Simulation summary

the gas-phase dissociation Pt(CO)3(NMe3)⁺ → Pt(CO)2(NMe3)⁺ + CO was studied in ωB97M-V//ωB97X-D3(BJ) (remark: not checked against measurements; far from the other functionals), where its dissociation energy at 0 K equals 0.51 eV. the gas-phase dissociation Co(CO)(NO)(PMe3)⁺ → Co(CO)(NO) + PMe3⁺ was studied in ωB97M-V//ωB97X-D3(BJ) (remark: not checked against measurements; spin-contaminated), where its dissociation energy at 0 K equals 3.01 eV. the gas-phase dissociation TeMe(NiPr2)⁻ (in loosely held pieces) → TeMe⁻ + NiPr2 was studied in ωB97M-V//ωB97X-D3(BJ) (remark: not checked against measurements), where its dissociation energy at 0 K equals 0.43 eV. the gas-phase dissociation GaCl2(hmds)⁺ → GaCl(hmds) + Cl⁺ (hmds: bis(trimethylsilyl)amido) was studied in ωB97M-V//ωB97X-D3(BJ) (remark: not checked against measurements), where its dissociation energy at 0 K equals 8.86 eV. Within ωB97M-V//ωB97X-D3(BJ), the gas-phase dissociation ZrCl3(dmae)⁻ → ZrCl3 + dmae⁻ (dmae: 2-dimethylaminoethoxo) (remark: not checked against measurements) is found to have a dissociation energy at 0 K of 4.75 eV. the gas-phase dissociation GeF(hmds)⁻ → Ge(hmds)⁻ + F (hmds: bis(trimethylsilyl)amido) was studied in ωB97M-V//ωB97X-D3(BJ) (remark: not checked against measurements), where its dissociation energy at 0 K equals 5.44 eV. the gas-phase dissociation BPhCl2⁺ → BCl2 + Ph⁺ was studied in ωB97M-V//ωB97X-D3(BJ) (remark: not checked against measurements), where its dissociation energy at 0 K equals 4.04 eV. the gas-phase dissociation TiCl3(dmae)⁺ (rearranged) → TiCl3⁺ + dmae (dmae: 2-dimethylaminoethoxo) was studied in ωB97M-V//ωB97X-D3(BJ) (remark: not checked against measurements), where its dissociation energy at 0 K equals 5.20 eV. Within ωB97M-V//ωB97X-D3(BJ), the gas-phase dissociation ScPhCl2⁻ (rearranged) → ScCl2 + Ph⁻ (remark: not checked against measurements; unsure, as CCSD(T) disagrees) is found to have a dissociation energy at 0 K of 3.85 eV. the gas-phase dissociation MgCp(NHtBu)⁻ → Mg(NHtBu)⁻ + Cp was studied in ωB97M-V//ωB97X-D3(BJ) (remark: not checked against measurements; the ion is at best metastable), where its dissociation energy at 0 K equals 2.38 eV. Within ωB97M-V//ωB97X-D3(BJ), the gas-phase dissociation Ni(OH)(iPr-amd)⁻ → Ni(iPr-amd)⁻ (rearranged) + OH (iPr-amd: N,N'-diisopropylacetamidinato) (remark: not checked against measurements; spin-contaminated; lacks the spin-orbit correction) is found to have a dissociation energy at 0 K of 4.39 eV. Within ωB97M-V//ωB97X-D3(BJ), the gas-phase dissociation Co(CO)2(NO)(PMe3)⁻ → Co(CO)2(PMe3)⁻ + NO (remark: not checked against measurements; the double hybrid and the other functionals disagree; spin-contaminated) is found to have a dissociation energy at 0 K of 1.79 eV. Within ωB97M-V//ωB97X-D3(BJ), the gas-phase dissociation ScCl3(NCMe)⁻ (rearranged) → ScCl2(NCMe)⁻ (rearranged) + Cl (NCMe: acetonitrile) (remark: not checked against measurements) is found to have a dissociation energy at 0 K of 2.98 eV. Within ωB97M-V//ωB97X-D3(BJ), the gas-phase dissociation YCl2(NHtBu)⁻ → YCl(NHtBu)⁻ + Cl (remark: not checked against measurements) is found to have a dissociation energy at 0 K of 5.25 eV. Within ωB97M-V//ωB97X-D3(BJ), the gas-phase dissociation InCl2(hfac)⁻ → InCl(hfac)⁻ + Cl (hfac: hexafluoroacetylacetonato) (remark: not checked against measurements) is found to have a dissociation energy at 0 K of 2.96 eV. Within ωB97M-V//ωB97X-D3(BJ), the gas-phase dissociation Zr(NHtBu)(OMe)3⁺ → Zr(OMe)3⁺ + NHtBu (remark: not checked against measurements) is found to have a dissociation energy at 0 K of 2.50 eV. the gas-phase dissociation NbPhCl4⁻ → NbPhCl3 + Cl⁻ was studied in ωB97M-V//ωB97X-D3(BJ) (remark: not checked against measurements), where its dissociation energy at 0 K equals 2.46 eV. gas-phase CO elimination from Cr(CO)₄(PH₃)⁻ yielding Cr(CO)₃(PH₃)⁻ was studied in ωB97M-V//ωB97X-D3(BJ) (remark: not checked against measurements; the double hybrid and the other functionals disagree), where its dissociation energy at 0 K equals 2.00 eV. the gas-phase dissociation PdF(acac)⁺ → Pd(acac)⁺ + F (acac: acetylacetonato) was studied in ωB97M-V//ωB97X-D3(BJ) (remark: not checked against measurements), where its dissociation energy at 0 K equals 2.38 eV. Within ωB97M-V//ωB97X-D3(BJ), the gas-phase dissociation Co(CO)2(NO)(thf)⁺ → Co(CO)2(thf) + NO⁺ (thf: tetrahydrofuran) (remark: not checked against measurements; far from the other functionals; spin-contaminated) is found to have a dissociation energy at 0 K of 4.68 eV. Within ωB97M-V//ωB97X-D3(BJ), the gas-phase dissociation ScCl2(NMe2)⁻ → ScCl2⁻ + NMe2 (remark: not checked against measurements) is found to have a dissociation energy at 0 K of 3.38 eV.